DFT results

Formula & Space group & Case & experiment & Functional & Remark & Ionization potential (IP) [eV] \\
\hline
copper gallium sulfide (CuGaS$_{2}$) & Pmn2$_{1}$ & (100) facet, t$_{film}$ = 5.7 Å & - & DFT-PBE & - & 5.3 \\
Ta2O5 & Cmmm & (010) surface, 12.9 Å film & - & DFT-r2SCAN & - & 5.8 \\
(110)-oriented rock-salt lithium chloride surface & Fm-3m & t$_{film}$ = 7.2 Å & - & PBE+D3(BJ) & - & 6.8 \\
zirconium germanate (ZrGeO$_{4}$) & I4$_{1}$/a & (001) facet, t$_{film}$ = 10.5 Å & - & DFT-PBEsol & - & 7.5 \\
(0001)-oriented β-silicon nitride surface & P6$_{3}$/m & t$_{film}$ = 5.8 Å & - & rev-vdW-DF2 & - & 6.4 \\
(110)-oriented zinc-blende cadmium selenide surface & - & t$_{film}$ = 6.4 Å & CdSe (wurtzite, P63mc): ionisation energy = 6.62 eV ((110) face, photothreshold) & DFT-PBE & - & 5.5 \\
GeTe & Pnma & (100) surface, 12.0 Å film & - & PBE+SOC & - & 4.2 \\
(11-20)-oriented ordered GaP$_{0.4}$As$_{0.6}$ surface & R3m & t$_{film}$ = 8.0 Å & - & DFT (LDA) & - & 5.2 \\
(11-20)-oriented ordered In$_{0.4}$Ga$_{0.4}$Al$_{0.2}$Sb surface & R3m & t$_{film}$ = 4.5 Å & - & DFT-HSE06 & - & 5.3 \\
CdPb$_{3}$O$_{4}$ & P4mm & two-dimensional crystal, thickness of 2 layers & - & PBE+D3(BJ) & doubtful & 4.0 \\
Ge2BiSbTe5 & Cm & (010) surface, 6.1 Å film & - & DFT-r2SCAN & - & 4.7 \\
(010)-oriented Ga$_{3}$P$_{2}$As surface & Imm2 & t$_{film}$ = 11.8 Å & - & HSE06@PBE & - & 5.5 \\